Computed values

According to TM, a substitutional platinum impurity at the palladium site in Hf4 Ir1 Pd1 in P4/mcc (1 in every 4 substituted) has a D(E) averaged from about 0.4 eV below to about 0.4 eV above E_F of 1.111 states/eV per atom.
According to r2SCAN, Ca1 Cu3 S3 in R-3 has a D(E) averaged from about 0.4 eV below to about 0.4 eV above E_F of 0.634 states/eV per atom.